{"compound": "SrTcO3(110)", "space_group": "C2/m, no. 12", "system": "10.4 Å film", "method": "HSE06", "EA [eV]": 2.7}
{"compound": "Ag2PdF4", "space_group": "P21/c", "system": "(010) surface, 13.1 Å film", "method": "HSE06", "EA [eV]": 4.1}
{"compound": "GdNbO4(001)", "space_group": "P2/c, no. 13", "system": "10.6 Å film", "method": "HSE06", "EA [eV]": 3.1}
{"compound": "Ge2AlTaO6", "space_group": "R3, no. 146", "system": "atomically thin sheet, 1 layer", "method": "rev-vdW-DF2", "EA [eV]": 3.1}